First-principles data

1. AuNaRb2O (space group No. 123): SOGGA11 (remark: doubtful) hole mass (harmonic mean over directions) 3.130 m_e